First-principles data

Task: estimate the SevenNet-l3i5 (machine-learned potential) result for a neutral Ti-on-Si antisite (site 1 of 4) in HfTiSi4 (Amm2) (30-atom cell, from the pure elements).
Answer: E_f -0.14 eV

Task: estimate the DFT-LDA result for VSnS2Se2 (Pm) (remark: doubtful: it includes the strain energy of another functional's geometry).
Answer: formation energy per atom -0.57 eV per atom

Q: What does HSE06 hybrid DFT give for a (110)-oriented surface of CsCl-type caesium hydride (#221) (10.9 Å thin film)?
A: The calculated E_gap is 2.66 eV.
Measurements on CsH (Fm-3m) find a band gap of 4.4 eV (at zero pressure).

Q: What does MACE-MPA-0 (machine-learned potential) give for Sc3GaO6 (R3)?
A: The V/N is 11.5 Å3/atom.

Q: What does r2SCAN meta-GGA give for PbSnTe2 (R-3m) (remark: doubtful: it includes the strain energy of another functional's geometry)?
A: The formation energy per atom is -0.38 eV per atom.

Q: What does PBE+D3(BJ) give for a neutral vacancy on the Te sublattice (v_{Te}) (next to 2 Ga and 1 V) in VGaTe4 (#10) (24-atom cell, chemical potentials of the pure elements)?
A: The E_f is 1.11 eV.

Q: What does HSE06 hybrid DFT give for a (11-20)-oriented surface of Cd3S2Se (#156) (6.4 Å thin film)?
A: The calculated minimum direct energy gap is 2.592 eV.

Task: estimate the PBE+D3(BJ) result for a nanosheet of Ga2SeS (#160) (3-layer).
Answer: cleaving energy 0.30 J/m2

Task: estimate the DFT (PBE) result for CuSrBaO3 (#59).
Answer: formation energy per atom -2.00 eV per atom

Task: estimate the WC result for Ni2CoSi6 (#164).
Answer: D(E) averaged from about 0.2 eV below to about 0.2 eV above EF 0.196 states/eV per atom

Task: estimate the DFT-LDA result for a (010)-oriented surface of ZrPbS3 (#62) (3.7 Å thin film).
Answer: E_surf 0.50 J/m2

Task: estimate the PET-OMat-S (machine-learned potential) result for a (111)-oriented surface of NiSi2 (nickel disilicide) (#225) (15.7 Å thin film).
Answer: E_surf 1.11 J/m2

Task: estimate the DFT (PBE) result for YInAl2O6 (R32).
Answer: formation energy per atom -2.72 eV per atom

Task: estimate the DFT (PBEsol) result for a neutral Pt-on-Se antisite in PtSeTe (P3m1) (27-atom cell, from the pure elements).
Answer: E_f 0.81 eV

Q: What does optB88-vdW give for a (10-10)-oriented surface of NiAs-type SnPt (#194) (14.3 Å thin film)?
A: The D(E) averaged from about 0.2 eV below to about 0.2 eV above EF is 0.446 states/eV per atom.

Task: estimate the HSE06@PBE result for PtRbCsCl3Br3 (#160).
Answer: calculated E_gap 2.80 eV